Calculated properties

DFT (r2SCAN) predicts that PbHgCu₂S₂Te₂ (Fmm2) has a density of 6.689 g/cc, an average distance from each atom to its closest neighbor of 2.464 Å, a unit cell dimension a of 8.347 Å, a length of lattice vector b of 8.477 Å, a c lattice constant of 11.99 Å and a ⟨d⟩ from the Pb site to its 4 NNs of 2.780 Å.
DFT (r2SCAN) predicts that HfAg₃NaSe₄ (P4̄3m) has a density of 5.555 g/cc, an average distance from each atom to its closest neighbor of 2.627 Å, a unit cell dimension a of 6.311 Å and a ⟨d⟩ from the Hf site to its 4 NNs of 2.539 Å.
DFT (r2SCAN) gives TiLaSiGe₂ (I4̄m2) a density of 5.959 g/cc, an average distance from each atom to its closest neighbor of 2.745 Å, a unit cell dimension a of 3.913 Å, a c lattice constant of 13.11 Å and a ⟨d⟩ from the Si site to its 8 NNs of 2.706 Å.
DFT (r2SCAN) gives In₃N₂P (I4̄m2) a density of 6.020 g/cc, an average distance from each atom to its closest neighbor of 2.252 Å, a unit cell dimension a of 3.775 Å, a c lattice constant of 15.62 Å and a ⟨d⟩ from the In site to its 4 NNs of 2.300 Å.
DFT (r2SCAN) gives PbCs₂Br₂ClI (I4mm) a density of 4.087 g/cc, an average distance from each atom to its closest neighbor of 3.149 Å, a unit cell dimension a of 5.920 Å, a c lattice constant of 18.44 Å, a mean nearest-neighbour distance of Br of 2.963 Å and a mean nearest-neighbour distance of Cl of 2.787 Å.
DFT (r2SCAN) predicts that Sc₄SbS₄ (I4/m) has a density of 3.723 g/cc, an average distance from each atom to its closest neighbor of 2.622 Å, a unit cell dimension a of 8.590 Å, a c lattice constant of 5.195 Å and a ⟨d⟩ from the Sb site to its 4 NNs of 2.802 Å.
DFT (r2SCAN) gives ZrBa₆Se₆S₂ (I4/mmm) a density of 4.455 g/cc, an average distance from each atom to its closest neighbor of 2.990 Å, a unit cell dimension a of 9.123 Å, a c lattice constant of 13.02 Å, a mean nearest-neighbour distance of S of 2.628 Å and a mean nearest-neighbour distance of Se of 2.927 Å.
DFT (r2SCAN) predicts that MoTa₅ (Cmmm) has a density of 15.77 g/cc, an average distance from each atom to its closest neighbor of 2.795 Å, a unit cell dimension a of 3.257 Å, a length of lattice vector b of 13.89 Å, a c lattice constant of 4.660 Å and an average distance between Ta and its 8 nearest neighbours of 2.842 Å.
DFT (r2SCAN) predicts that HgKF (P4/nmm) has a density of 5.893 g/cc, an average distance from each atom to its closest neighbor of 2.748 Å, a unit cell dimension a of 3.678 Å, a c lattice constant of 10.78 Å and a ⟨d⟩ from the K site to its 5 NNs of 2.609 Å.
hybrid DFT (HSE06) gives CdZn₃RhSc (R3m) a density of 7.957 g/cc, an average distance from each atom to its closest neighbor of 2.673 Å, a unit cell dimension a of 5.064 Å, a c lattice constant of 12.87 Å, an average distance between Zn and its 6 nearest neighbours of 2.553 Å and an average distance between Cd and its 6 nearest neighbours of 2.595 Å.
DFT (r2SCAN) predicts that TaBa₂RbO₅ (Immm) has a density of 6.442 g/cc, an average distance from each atom to its closest neighbor of 2.276 Å, a unit cell dimension a of 4.060 Å, a length of lattice vector b of 6.530 Å, a c lattice constant of 12.08 Å and a ⟨d⟩ from the Ba site to its 7 NNs of 2.719 Å.
DFT (r2SCAN) gives KSeO₄ (P1̄) a density of 2.944 g/cc, an average distance from each atom to its closest neighbor of 1.771 Å, a unit cell dimension a of 5.254 Å, a length of lattice vector b of 5.983 Å, a c lattice constant of 7.103 Å and an average distance between Se and its 3 nearest neighbours of 1.616 Å.
DFT (r2SCAN) predicts that Al₄N₃P (P4̄3m) (+1.5% equibiaxial strain in (001)) has a density of 2.946 g/cc, an average distance from each atom to its closest neighbor of 1.999 Å, a shortest center-to-vertex distance in the P coordination polyhedron of 2.203 Å, a longest P–neighbour distance in the first coordination sphere of 2.203 Å and a strain along the (001) plane normal of -1.550 %.
DFT (r2SCAN) predicts that Sn₂CGe (P3m1) has a density of 6.083 g/cc, an average distance from each atom to its closest neighbor of 2.341 Å, a unit cell dimension a of 3.925 Å, a c lattice constant of 19.77 Å and a mean first-shell distance at the Sn site of 2.372 Å.
r2SCAN+rVV10 gives GaCrS₃ (Cmc2₁) a density of 3.750 g/cc, an average distance from each atom to its closest neighbor of 2.284 Å, a unit cell dimension a of 3.597 Å, a length of lattice vector b of 18.32 Å, a c lattice constant of 5.857 Å and an average distance between Ga and its 4 nearest neighbours of 2.271 Å.
DFT (r2SCAN) predicts that rock-salt zinc selenide (+1% equibiaxial strain in (001)) has a density of 6.310 g/cc, an average distance from each atom to its closest neighbor of 2.635 Å, a shortest center-to-vertex distance in the Se coordination polyhedron of 2.635 Å, a longest Se–neighbour distance in the first coordination sphere of 2.685 Å and a strain along the (001) plane normal of -0.856 %. In the lab, unstrained ZnSe (cubic, F-43m) shows a density of 5.3 g/cm³.
hybrid DFT (HSE06) predicts that Sr2Ca2Cd2As2SbP (Cm) has a density of 4.678 g/cc, an average distance from each atom to its closest neighbor of 2.851 Å, a unit cell dimension a of 17.19 Å, a length of lattice vector b of 4.433 Å, a c lattice constant of 7.293 Å and a conventional unit cell angle β of 90.61 °.
DFT (r2SCAN) gives Zn₆AgPd₂ (P6̄2m) a density of 9.013 g/cc, an average distance from each atom to its closest neighbor of 2.630 Å, a unit cell dimension a of 7.419 Å, a c lattice constant of 2.756 Å and a ⟨d⟩ from the Ag site to its 11 NNs of 2.712 Å.
DFT (PBEsol) predicts that CaMnCoP2 (I-4m2) has a density of 5.117 g/cc, an average distance from each atom to its closest neighbor of 2.355 Å, a unit cell dimension a of 3.795 Å, a c lattice constant of 9.729 Å and a ⟨d⟩ from the Ca site to its 22 NNs of 3.222 Å.
DFT (r2SCAN) gives Cd2Zn3 (P-3m1) a density of 7.306 g/cc, an average distance from each atom to its closest neighbor of 2.622 Å, a unit cell dimension a of 4.523 Å, a c lattice constant of 5.400 Å and a ⟨d⟩ from the Cd site to its 11 NNs of 2.858 Å.
DFT (r2SCAN) predicts that SnInRbBr₆ (P312) has a density of 3.757 g/cc, an average distance from each atom to its closest neighbor of 2.818 Å, a unit cell dimension a of 7.427 Å, a c lattice constant of 7.386 Å and a ⟨d⟩ from the In site to its 6 NNs of 2.703 Å.
DFT (r2SCAN) gives arsenopyrite-type RuSbS a density of 7.634 g/cc, an average distance from each atom to its closest neighbor of 2.413 Å, a unit cell dimension a of 6.217 Å, a length of lattice vector b of 6.157 Å, a c lattice constant of 6.230 Å and a conventional unit cell angle β of 111.6 °. As measured, it has a density of 7.76 g/cm³ (arsenopyrite type, 298 K, X-ray density).
hybrid DFT (HSE06) gives Ca6SnS8 (Fm-3m) a density of 2.803 g/cc, an average distance from each atom to its closest neighbor of 2.720 Å, a unit cell dimension a of 11.34 Å and a ⟨d⟩ from the Sn site to its 6 NNs of 2.588 Å.
DFT (r2SCAN) gives ZnAgAu₅ (P4/mmm) a density of 15.43 g/cc, an average distance from each atom to its closest neighbor of 2.692 Å, a unit cell dimension a of 4.078 Å, a c lattice constant of 7.494 Å and a ⟨d⟩ from the Zn site to its 8 NNs of 2.615 Å.